Calculated properties

Formula, Symmetry, Theory, Remark, Result
Na2ClF, P4/mmm, DFT-HSE06, -, calculated direct band gap 6.837 eV
ordered In0.5Ga0.5P, P3m1, AM05, doubtful: it includes the strain energy of another functional's geometry, formation energy per atom -0.26 eV/atom